First-principles data

We ran GGA-PBEsol on the band of the Ge-H stretch of GeH bonded to Ge and two Si (one mode per cell) at the reacting site before the step Cl* + H* → HCl(g) (at two bonded surface atoms (Ge-Cl and Ge-H)) on H/Si(110) (H-capped everywhere but the reacting site) (1.3 nm² cell) and found that its average length of the bonds undergoing the stretching vibration is 1.546 Å.

We ran GGA-PBEsol on the band of the Hf-F stretch of F bonded to Hf (mixed with the antisymmetric Hf-O stretch of O bonded to three Hf; one mode per cell) on amorphous HfO2 with a surface fluorine concentration of 6.7 at./nm² (1.2 nm² cell) (remark: one small patch, and a learned potential made the glass) and found that its average length of the bonds undergoing the stretching vibration is 1.895 Å.

We ran r2SCAN+rVV10 on the band of the antisymmetric C-H stretch of CH3 bonded to Al and Si (one mode per cell) at the reacting site after the step SiMe3(NMe2) → SiMe3* + NMe2* on bare AlN(10-10) (0.9 nm² cell) (remark: the product may have lower forms) and found that its average length of the bonds undergoing the stretching vibration is 1.104 Å and its Cartesian interatomic force constant along the bond is 27.8 eV/Å².

We ran r2SCAN+rVV10 on the band of the Si-H stretch of SiH2 bonded to two Ge (the higher in wavenumber of 2 such; one mode per cell) at the reacting site before the step Cl* + H* → HCl(g) (with both atoms from the first of two neighbouring top atoms that aren't dimerised (SiH-Cl and SiH-H); each site atom also has an outer H) on otherwise H-covered Ge(001)-2×1, with its top layer of Si (2.6 nm² cell) and found that its average length of the bonds undergoing the stretching vibration is 1.483 Å and its Cartesian interatomic force constant along the bond is 16.9 eV/Å².